First-principles data

Si vacancy (V_Si) near the interface of SiO2 with the polar basal faces of 4H-SiC, 0.7 Å into the 4H-SiC from interface 1, the Si face, (0001), of 4H-SiC against SiO2, at a site bonded to 3 C + 1 O; hybrid DFT (HSE06) (remark: one site in one model; the defect moves or rebonds away from this site); total spin magnetization in charge state +2: 0.00 μB; shortest O–C separation across the vacancy, charge state +2: 1.30 Å
an O vacancy with added S near the interface of amorphous HfO2 on amorphous In2O3, 0.6 Å into the amorphous In2O3 from interface 1; hybrid DFT (HSE06) (remark: one site in one model); total spin magnetization in charge state +1: 1 μB; closest-neighbor bond length of the S atom, to In, charge state +1: 2.498 Å; Q(S) from IAO analysis, charge state +1: -0.15 e; largest Hirshfeld atomic magnetic moment, on S, in charge state +1: 0.54 μB
oxygen-vacancy–sulfur complex near the interface of an amorphous Al2O3 film on amorphous InGa3Zn2O8, z = 0.3 Å into amorphous InGa3Zn2O8, with z = 0 at interface 1; hybrid DFT (HSE06) (remark: one site in one model); total spin magnetization in charge state +1: 1 μB; closest-neighbor bond length of the S atom, to Ga, charge state +1: 2.341 Å; Q(S) from IAO analysis, charge state +1: -0.39 e; largest Hirshfeld atomic magnetic moment, on O, in charge state +1: 0.43 μB
oxygen-vacancy–fluorine complex near the interface of an amorphous HfO2 film on amorphous InGaZn4O7, z = 1.0 Å into amorphous HfO2, with z = 0 at interface 1; hybrid DFT (HSE06) (remark: one site in one model); total spin magnetization in charge state +1: 0.00 μB; closest-neighbor bond length of the F atom, to Zn, charge state +1: 2.009 Å; Q(F) from IAO analysis, charge state +1: -0.56 e
N on S's site beside a vacancy of S across the layer in free-standing monolayer 2H-MoS2; hybrid DFT (HSE06) (remark: such sites, shapes and spins missed their lab check); total spin moment, charge state -1: 2 μB; dNN(N–Mo), q = -1: 1.93 Å; Bader charge on N (q = -1): -1.32 e
substitutional Si on the Mo site in freestanding 2H-MoTe2 monolayer; hybrid DFT (HSE06) (remark: the spin is unsure; such sites, shapes and spins missed their lab check); total spin moment, charge state +2: 2 μB; total spin moment, charge state +1: 3 μB
V_O with 2 added Cl near the a-Al2O3/a-InGaZnO4 interface, z = 0.6 Å into amorphous Al2O3, with z = 0 at interface 1; hybrid DFT (HSE06) (remark: one site in one model); total spin magnetization in charge state 0: 0.00 μB
a Ga vacancy with added 2 H near the interface of amorphous SiO2 on amorphous InGaZnO4 (model 2), 2.4 Å into the amorphous InGaZnO4 from interface 1; hybrid DFT (HSE06) (remark: one site in one model); total spin magnetization in charge state 0: 1 μB; largest Hirshfeld atomic magnetic moment, on O, in charge state 0: 0.50 μB
B on Si's site with added H near the interface of SiO2 on Si(001), 3.7 Å into the Si from interface 1; hybrid DFT (HSE06) (remark: one site in one model; the passivant doesn't stay bonded at the defect); total spin magnetization in charge state -2: 0.00 μB
O vacancy–Cl complex near the amorphous Al2O3/bixbyite In2O3(001) interface, in bixbyite In2O3, 2.4 Å from interface 1; hybrid DFT (HSE06) (remark: one site in one model); total spin magnetization in charge state +1: 0.00 μB; closest-neighbor bond length of the Cl atom, to In, charge state +1: 2.427 Å; Q(Cl) from IAO analysis, charge state +1: -0.09 e
tin on the nitrogen site in freestanding monolayer h-BN; hybrid DFT (HSE06) (remark: such sites, shapes and spins missed their lab check); total spin moment, charge state +1: 0.0 μB; dNN(Sn–B), q = +1: 2.28 Å; Bader charge on Sn (q = +1): 0.63 e; total spin moment, charge state 0: 1 μB; dNN(Sn–B), q = 0: 2.27 Å; Bader charge on Sn (q = 0): 0.27 e
freestanding 1T-SnSe2 monolayer with one O adatom; hybrid DFT (HSE06) (remark: the same atoms are lower as another defect; such sites, shapes and spins missed their lab check); total spin moment, charge state +2: 0.0 μB; dNN(O–Se), q = +2: 1.72 Å; Bader charge on O (q = +2): -1.12 e; total spin moment, charge state +1: 1 μB; dNN(O–Se), q = +1: 1.71 Å; out-of-plane height of O above the monolayer's outer atomic plane in the +1 charge state: 0.27 Å
substitutional Ge on an Zn site with added H near the amorphous Al2O3/amorphous InGaZn4O7 interface, z = 2.3 Å into amorphous InGaZn4O7, with z = 0 at interface 1; hybrid DFT (HSE06) (remark: one site in one model); total spin magnetization in charge state +2: 1 μB; largest Hirshfeld atomic magnetic moment, on Ge, in charge state +2: 0.42 μB
oxygen-vacancy–nitrogen complex near the interface of an amorphous HfO2 film on amorphous InGa3Zn2O8, z = 5.8 Å into amorphous HfO2, with z = 0 at interface 1; hybrid DFT (HSE06) (remark: one site in one model); total spin magnetization in charge state +1: 0.00 μB; closest-neighbor bond length of the N atom, to O, charge state +1: 1.491 Å; Q(N) from IAO analysis, charge state +1: -0.56 e
one H2 molecule on free-standing graphene with a single C vacancy, dissociated and chemisorbed; HSE06-D3(BJ) on r2SCAN+rVV10 geometries (remark: one such state, which may not be the lowest); total magnetic moment: 2 μB